Calculated properties

compound  case  theory  remark  result
amorphous InGaZnO4 of low density (4.75 g/cm³)  O atom (neighbours Ga at 1.90 Å (which has 4 O), In at 2.08 Å (5 O), In at 2.09 Å (4 O); 3.0 Å from the defect) at an O vacancy (charge +1; the missing O was bonded to 1 In and 2 Ga; nearest metals In at 1.7 Å, Ga at 1.8 Å, Ga at 2.3 Å, Ga at 3.2 Å and Ga at 3.6 Å)  LAK on r2SCAN geometries  not checked against measurements; a learned potential made the glass; this form is never the stable one in HSE06  oxygen-17 isotropic hyperfine coupling (HFC) -91.0 MHz; smallest-magnitude principal value of the ¹⁷O hyperfine tensor -82.0 MHz; ¹⁷O hyperfine coupling A_yy (intermediate-magnitude principal value) -82.0 MHz; largest-magnitude ¹⁷O A-tensor principal component -109 MHz
methylated amorphous SiO2 (a model of SiOCH), with 2.8 Si-CH3 and 1.4 OH per nm²  reaction C2F3O2* + H* → CF3COOH at a full inhibitor layer of CF3COOH (bound by CF3COOH + OH* → C2O2F3* + H2O; 0.7 per nm²), 1.45 nm² cell  HSE06-D3(BJ)//r2SCAN+rVV10  r2SCAN+rVV10 missed its lab check on layers' densities and losses; from a constrained structure, not a true saddle; one patch of a glass that a learned potential made; the products lie above the transition state; the saddle may be that of another motion; the slab may have a lower form  activation energy barrier 4.12 eV